LiK₂BiI₆ (R3); PBEsol (remark: without LO-TO splitting); maximum zone-center phonon frequency (no LO-TO splitting): 182 cm-1
YCuGa₅ (P4/mmm); PBEsol (remark: without LO-TO splitting); maximum zone-center phonon frequency (no LO-TO splitting): 227 cm-1
V₂MoSi (Ama2); PBEsol (remark: without LO-TO splitting); maximum zone-center phonon frequency (no LO-TO splitting): 366 cm-1
GaAsSe₄ (P4̄2c); PET-OMat-S+D3(BJ) (machine-learned potential) (remark: without LO-TO splitting); maximum zone-center phonon frequency (no LO-TO splitting): 300 cm-1
RbNiSe₂ (I4̄m2); PBEsol (remark: without LO-TO splitting); maximum zone-center phonon frequency (no LO-TO splitting): 292 cm-1
Li2SnO3 (Cmmm), +2.4% uniaxial strain along [100], other dimensions held; r2SCAN (remark: without LO-TO splitting); maximum zone-center phonon frequency (no LO-TO splitting): 625 cm-1
Mg₂CdSc₆Ga₃ (Cmmm); r2SCAN (remark: without LO-TO splitting); maximum zone-center phonon frequency (no LO-TO splitting): 284 cm-1
MoVSe₄ (P6̄m2); rVV10 (remark: without LO-TO splitting); maximum zone-center phonon frequency (no LO-TO splitting): 327 cm-1
chalcopyrite MgSnP₂, uniaxially strained by +3.6% along [110]; r2SCAN (remark: without LO-TO splitting); maximum zone-center phonon frequency (no LO-TO splitting): 354 cm-1
BaIn₂SnO₆ (R3); r2SCAN (remark: without LO-TO splitting); maximum zone-center phonon frequency (no LO-TO splitting): 658 cm-1
NaAlAsH (P6₃mc), lattice fixed to that of NaAlPH; PET-OMat-S (machine-learned potential) (remark: without LO-TO splitting); maximum zone-center phonon frequency (no LO-TO splitting): 1642 cm-1
Sc2CuIn (P4/mmm), at 1 GPa; r2SCAN (remark: doubtful; without LO-TO splitting); maximum zone-center phonon frequency (no LO-TO splitting): 240 cm-1
Ba₂InPO₆ (Fm3̄m); r2SCAN (remark: without LO-TO splitting); maximum zone-center phonon frequency (no LO-TO splitting): 742 cm-1
TlNaTeBr4Cl2 (C2), on the lattice of KNaTeBr4Cl2; HSE06 (remark: without LO-TO splitting); maximum zone-center phonon frequency (no LO-TO splitting): 250 cm-1
LaRu2GeP (I4mm), +2% biaxial strain in the (001) plane, other dimensions held; HSE06 (remark: without LO-TO splitting); maximum zone-center phonon frequency (no LO-TO splitting): 334 cm-1
Fr₂CdH₄ (I4/mmm), [001]–[110] shear strain: +3.6%; PET-MAD-S 1.6+D3(BJ) (machine-learned potential) (remark: doubtful: it relaxed to a cell whose proportions differ from the given one's by over 8%; without LO-TO splitting); maximum zone-center phonon frequency (no LO-TO splitting): 1168 cm-1